Calculated properties

amorphous In-Ga-Zn-O (In:Ga:Zn = 2:1:3), Zn atom (bonded to 4 O; 3.88 Å from the defect) at interstitial H (charge -1; as a hydroxyl; nearest metals Zn at 2.4 Å, Zn at 2.5 Å, Ga at 2.5 Å, In at 2.8 Å and Ga at 3.0 Å) by HSE06 on r2SCAN geometries (remark: such values missed their lab check; a learned potential made the glass; metals trap two of the electrons, and in HSE06 such forms are almost never as stable as charge +1; includes a lasting rearrangement of the glass) => ⁶⁷Zn quadrupole coupling C_Q (eQV_zz/h) 12.5 MHz
α-cristobalite SiO₂(101) with a single-silanol density of 4.9 nm⁻², band of the torsion of OH bonded to Si (the 3rd highest in wavenumber of 3 such; one mode per cell) at the reacting site after the step O-Mo(NMe2)3* → O-MoH(NMe2)2* + MeN=CH2 (earlier: Mo(NMe2)4 binds at O-H and loses NMe2 as HNMe2), in-plane cell area of 1.6 nm² by r2SCAN+rVV10 (remark: the product may have lower forms) => relative contribution of the named vibration to the band 80 %
elemental silicon, nearest-neighbor In_Si–Crᵢ pair, energetically preferred configuration in each charge state by HSE06 => change in defect formation energy at -1.5% volumetric strain under hydrostatic deformation, charge state +1, Fermi level at the VBM 174 meV, change in defect formation energy at +1.5% volumetric strain under hydrostatic deformation, charge state +1, Fermi level at the VBM -169 meV, change in defect formation energy at -2% biaxial strain in the (001) plane, most favorable orientation, charge state +1, Fermi level at the VBM 288 meV, change in defect formation energy at +2% biaxial strain in the (001) plane, most favorable orientation, charge state +1, Fermi level at the VBM -194 meV, ΔE_form (-1% strain, uniaxial stress ∥ [110], q = +1, EF at VBM, most stable orientation) 89 meV, ΔE_form (+1% strain, uniaxial stress ∥ [110], q = +1, EF at VBM, most stable orientation) -58 meV
gaseous IO2, name: iodine dioxide by binary-encounter-Bethe (BEB) theory on G0W0 levels//ωB97X-D3(BJ) (remark: not checked against measurements) => E(σ_max) for electron-impact ionization 82 eV
the reaction Co(Me-amd)2* → Co(CH3NC(CH3)NCH2)(Me-amd)* + H* on Co/Si-terminated CoSi(100) precovered with 3.8 I per nm², 1.56 nm² cell, Me-amd: N,N'-dimethylacetamidinate by optB88-vdW//rev-vdW-DF2 (remark: the same calculation in rev-vdW-DF2 missed its lab check on clean surfaces' barriers; the barrier may be far too high, as the path may not begin at the reactant's lowest pose; the search may have missed a lower arrangement of the layer; any barrier to entering the layer is left out) => ETS relative to the gas-phase reactant -2.73 eV
cubic yttrium(III) oxide [Ia3̄], nearest-neighbor Hf_Y–Oᵢ pair, energetically preferred configuration in each charge state by DD-r2SCAN (remark: not checked against measurements) => V_rel (q = +1, EF = VBM) -0.4 Å3, charge-state +1 relaxation volume, Fermi level pinned to the conduction band edge 4.3 Å3, lowest (most negative or least positive) strain derivative of the formation energy among defect orientations, (001) biaxial tension, charge state +1, Fermi level at the valence band maximum -40 meV/%, (dE_f/dε_∥)_max over orientations, (001) biaxial strain, tension positive, q = +1, EF = E_VBM 40 meV/%, minimum ∂E_form/∂ε over orientations, uniaxial tension along [110] with lateral relaxation, charge state +1, Fermi level at Ev -63 meV/%, max ∂E_form/∂ε for [110] uniaxial stress, tension positive, maximum taken over orientations, charge state q = +1, εF = VBM 49 meV/%
magnesium monoxide, nearest-neighbor Ga_Mg–V_Mg pair, 0 charge state, S = 1/2, symmetry close to Cs by r2SCAN on HSE06 geometries (remark: HSE06, which gave the structure, may spread the hole too far) => total gallium spin population 0.00 electrons, total magnesium spin population -0.02 electrons, total oxygen spin population 1.02 electrons
monoclinic zirconium oxide [P2₁/c], nearest-neighbor Ga_Zr–V_O pair, charge 0, spin 1/2, on the O site with 3 Zr at a mean 2.09 Å, about C1 symmetry, nucleus: Ga with 5 O at 1.91 to 2.10 Å, part of the defect, 4.29 Å from the atom with the most spin by r2SCAN on HSE06 geometries (remark: this charge is never the stable one; the isotropic part lacks core polarization; in a test radical the isotropic part was over 25% off the all-electron value) => A_iso(⁶⁹Ga) 521 MHz, ⁶⁹Ga anisotropic hyperfine parameter b (A∥ = a + 2b) 12.0 MHz
initially bare TiN(100), after adding 8.4 Cl per nm², one impact of a neutral 25 eV Ar atom, incident along the normal, on a line that passes 1.36 Å from Cl 2.2 Å above the top and 1.01 Å from N 0.3 Å below the top, slab at 0 K, depths below the host's highest atom, negative above it by r2SCAN molecular dynamics (remark: one trajectory, not a mean) => slab kinetic energy at 192.8 fs 9.09 eV, slab kinetic energy at 234.9 fs 7.89 eV
indium monophosphide, Ta_In defect, spin state with total moment 1 μB for defect charge +1 and 2 μB for defect charge 0 by HISS => mass-weighted atomic displacement between the relaxed +1 and 0 charge states 1.42 amu^½ Å, maximum atomic displacement between charge states +1 and 0 0.04 Å
amorphous InGaZnO4 of low density (5.24 g/cm³), O atom (of a hydroxyl; neighbours Zn at 2.12 Å (which has 4 O), In at 2.29 Å (5 O), In at 2.60 Å (6 O); H at 0.986 Å; 0.99 Å from the defect) at interstitial H (charge +1; as a hydroxyl; nearest metals Zn at 2.6 Å, Zn at 2.6 Å, In at 2.8 Å, In at 2.9 Å and Ga at 3.2 Å) by r2SCAN with a full core hole (remark: such values missed their lab check; a learned potential made the glass) => O K-edge XAS onset shift vs. the same atom in the defect-free structure 1.42 eV, centre-of-gravity shift of the O K-edge absorption spectrum with respect to the same atom in the defect-free cell 0.75 eV
SiF₃-CH₂SiH₃ Si-C bond oxidation by aqueous H₂SO₅, cluster model of SiC or SiCO, 3 additional explicit water molecules, 1 M preassociated etchant, stepwise oxidation by PBE0-D3(BJ)/SMD//B3LYP-D4 (remark: this method missed its lab check; in ωB97M-V/SMD it lies below a neighboring minimum, so is no barrier from that side) => free energy of TS1 (Si–O formation with H transfer) relative to the isolated reactants at 25 °C 60.8 kJ mol⁻¹
cobalt monoaluminide [Pm3̄m], randomly located carbon interstitial defects (C_i), 6.1 per 100 host sites, ferromagnetic initial configuration by r2SCAN on PBEsol geometries (remark: not fully relaxed; this functional tends to overestimate metals' moments) => mean absolute local magnetic moment 0.26 μB, maximum absolute atomic magnetic moment 1.08 μB
reactant complex of the gas-phase ligand exchange Mo(CH2CHCH2)Cp(CO)2 + Al(C2H5)3 → Mo(C2H5)Cp(CO)2 + Al(CH2CHCH2)(C2H5)2, spin-zero state by PBE0-D3(BJ)//ωB97X-D3(BJ) (remark: not checked against measurements) => enthalpy at 298 K with respect to the infinitely separated reactants -33.9 kJ mol⁻¹
parallel bilayer of H-WTe2 on SnS2 with its upper layer shifted 1/6 of the cell's long diagonal from AbC CaC stacking, sites lettered from the bottom, anions in capitals, strained to a common lattice, AbC AbA is at 1/3 by r2SCAN+rVV10 (remark: not checked against measurements; rough, as the gap is nearly or fully closed) => energy relative to AbC AbA stacking 44.76 meV per unit cell, vertical separation between the closest atomic planes of neighboring layers 3.712 Å, Δφ (electrostatic potential in vacuum, above minus below) 170.1 mV
H-covered GaAs(110) at a coverage of 17.7 H atoms/nm², starting from the clean surface, removal of one surface atom as AsH3(g), surface area of 1.35 nm² per cell by HSE06//r2SCAN+rVV10 (remark: not checked against measurements; a rebuilt layer, which a real surface needn't reach; an upper bound) => energy cost of removal at the easiest site found, with any ligands abstracted from the surface -0.05 eV